Simulation summary

formula & symmetry & case & functional & remark & result \\
\hline
BiSn7O16 & Immm & - & r²SCANh & - & volume per atom 12.3 Å3/atom \\
Ag2CdSnTe3Se & Cm & - & r²SCAN+rVV10 & - & total magnetic moment per atom 0.00 Bohr magnetons per atom \\
In5Se8 & F-43m & treated as non-magnetic & r²SCAN+rVV10 & - & volume per atom 26.7 Å3/atom \\
Ho2CuGe4O12 & P-1 & - & HSE06 with spin-orbit coupling where it matters, at 300 K & without spin-orbit coupling & HSE06 hole DOS mass 2.80 m0 \\
GdNi2Sn2(1 0 1) slab & P4/nmm & - & r2SCAN meta-GGA & - & surface energy γ 1.24 J/m^2 \\
CuIn2AsS2 & I-4m2 & interstitial nitrogen & the study of a defect (r²SCAN, against HSE06's band edges) & - & defect formation energy E_f (E_F at midgap, most favorable chemical potentials) 3.54 eV; interstitial formation energy at mid-gap (elemental reference) 2.51 eV \\
Hg15Cd16RhO16Se16 & P1 & - & r2SCAN meta-GGA & - & K_0 57 GPa \\
RaZn2O3 & Immm & - & r2SCAN meta-GGA & - & total magnetic moment per atom 0.00 Bohr magnetons per atom \\
Zr26PtP27 & Fm-3m & - & r2SCAN meta-GGA & - & formation energy from the elements -1.45 eV per atom \\
Ti3CuO & Cmcm & - & r2SCAN meta-GGA & - & volume per atom 13.0 Å3/atom \\
BaSr8Ca18O27 & R-3m & - & r2SCAN meta-GGA & - & K_0 106 GPa \\
Nb3Sb3Te4 & I-42m & - & r²SCAN+rVV10 & - & modulus of rigidity (G) 60 GPa; Young's modulus 150 GPa \\